Formula & Case & Theory & Remark & Specific surface energy (mean of both faces, relative to the crystal and free HF and H2O at 0 K) [J/m²] & E$_{form}$ referenced to monoclinic P21/c bulk and free molecular HF and H$_{2}$O at 0 K [meV per cation] & Energy of the uncleaved crystal above the bulk monoclinic phase (space group P21/c) [meV per cation] & Energy change ΔE on adding charges to the faces of the bare film by uptake of HF and loss of H$_{2}$O (per pair, negative when favoured) [eV] & Difference in vacuum energy level, positively poled face minus negatively poled face [eV] \\
\hline
a free-standing (001) film of 3 cation layers cut from polar orthorhombic (Pca21) HfO2 & polar axis c, with 1 × (F⁻ added on the positive face and O replaced by F on the negative face) per 26 Å² cell & PBEsol on r2SCAN+rVV10 geometries & not checked against measurements & 1.10 & 657.8 & 60.0 & -3.954 & -1.27 \\